Hf2ZrCoIr2Al3 in Amm2 by r2SCAN → bulk resistivity times mean free path along the axis where the product is largest 43.8 ×10⁻¹⁶ Ω m², current spin polarisation P -2 %